Computed values

When Ag2Al3Ni (P4/mmm) (-1.5% isotropic strain within the (001) plane) is calculated with PBE, the unit-cell edge length a is 2.909 angstrom, the lattice constant c is 10.69 angstrom, the theoretical density is 6.522 g cm⁻³, the average nearest-neighbor distance ⟨d_NN⟩ is 2.667 angstrom, the shortest Al nearest-neighbour distance is 2.499 angstrom and the longest Al–X distance (X = first-shell neighbor) is 2.909 angstrom.
When Al2HfO6Pb (P4/mmm) is calculated with r2SCAN+rVV10, the E_form is -2.8 eV/atom.
We ran PBE on N2NbV (P4/mmm) and found that its atomic volume is 10 A^3/atom.
When Ag2Cu3NiSn2 (Pm) is calculated with MACE-MPA-0 (machine-learned potential), the softest optical mode frequency at q = 0 (negative if unstable) is 51.86 cm^-1.